Rb2AuBr [R-3m, rhombohedral]
functional: r2SCAN
volume: 41.9 Å³ per atom

rhombohedral BN, at 3 GPa
functional: HSE06+BSE
binding energy of the lowest direct exciton: 0.756 eV
energy of the lowest bright exciton: 5.294 eV
refractive index at 589 nm with excitons: 2.235
experiment: BN (hBN, P63/mmc) at ambient pressure: exciton binding energy 149 meV, or 0.149 eV (single crystal, optical absorption and cathodoluminescence); BN (phase not stated) at ambient pressure: refractive index 2.14 (ceramic, at 1e+06 nm, at 300 GHz, partly sample-dependent)

Mg5S2Te3 [I-4m2], +5.4% shear strain between [110] and [001]
functional: HSE12
theoretical band gap: 3.33 eV

Mg2CdZnTe4 [P-4m2], +3% biaxial strain in the (110) plane, other dimensions held
functional: N12-SX
theoretical band gap: 2.15 eV